Crystal, Space group, Functional, net spin moment [Bohr magnetons per atom]
As2Ge3Te6, "R-3m, #166", rev-vdW-DF2, 0.0
Ge5SbTe7, Cm, r2SCAN+rVV10, 0.0
LaNb3O9, "C2/m, #12", DFT (r2SCAN), 0.0
Co23Zr6, "Fm-3m, #225", r2SCAN+rVV10, 1.1